First-principles data

compound  symmetry  case  method  remark  isotropic ⁴³Ca hyperfine coupling a [MHz]  axial ⁴³Ca hyperfine coupling b (A∥ = a + 2b) [MHz]
gallium nitride GaN  -  complex of a substitutional Al impurity at the Ga site and a substitutional Ca impurity at the Ga site, charge +1, spin 1, about C1 symmetry, nucleus: Ca with 4 N at 2.19 to 2.27 Å, part of the defect, 2.27 Å from the atom with the most spin  PBEsol on HSE06 geometries  the isotropic part lacks core polarization  3.81  1.88
aluminum nitride AlN  -  complex of a substitutional Ca impurity at the Al site and a substitutional Li impurity at the Al site, charge -2, spin 1/2, about Cs symmetry, nucleus: Ca with 5 N at 2.16 to 2.78 Å, part of the defect, 2.16 Å from the atom with the most spin  DD-PBE0 on HSE06 geometries  the isotropic part lacks core polarization  -21.8  -7.28
alpha-Al2O3  R-3c  Ca on Al's site, charge +1, spin 1, about C1 symmetry, nucleus: Ca with 6 O at 2.08 to 2.29 Å, part of the defect, 4.08 Å from the atom with the most spin  hybrid DFT (HSE06)  the isotropic part lacks core polarization  -11.6  1.72